DFT results

[DD-PBE0] diffusion of the pair of substitutional As and a vacancy on Si sites along the Σ7 (321)[-111] symmetric tilt grain boundary in diamond-cubic Si, with charge 0 (remark: not checked against measurements): defect segregation energy E_seg, referenced to the same defect in bulk silicon (negative if bound) = -2.31 eV